We ran r²SCAN on B3AsSe3S3 in Pa-3 and found that its volume is 27 Å³/atom.